ZrNi$_2$Ga/ZnTe(001)
functional: r2SCAN with HSE06 band edges
remark: this method failed its lab check
n-SBH: 0.77 eV
p-SBH: 1.19 eV